Ti2GaSi3 (Amm2) by rMS-RPBEl (remark: doubtful: it includes the strain energy of another functional's geometry) → ΔEf -0.51 eV per atom